Q: What does DFT-r2SCAN give for barium magnesium platinum germanide (BaMg2PtGe) (I4mm)?
A: The wavelength of the dip in reflectivity is 440 nm and the reflectance R(λ_dip) is 49 %.

Task: estimate the DFT-r2SCAN result for MgAg6Al5 (Cmmm) (remark: metallic, and in good metals electrons carry most of the heat).
Answer: B/G 4.93, longitudinal speed of sound 4.22 km s⁻¹, transverse elastic wave velocity vt 1.69 km s⁻¹, Debye-averaged speed of sound 1.91 km s⁻¹, TD 223 K and κL,min 0.65 W m-1 K-1